Calculated properties

tetragonal SrAl2S4 [I422], +1.6% biaxial strain in (110), no Poisson relaxation | HSE06 | lowest Γ-point phonon frequency excluding acoustic modes (imaginary reported as negative) 58.22 cm-1
monoclinic SiSeS [P2/m] | LDA | lowest Γ-point phonon frequency excluding acoustic modes (imaginary reported as negative) 126.7 cm-1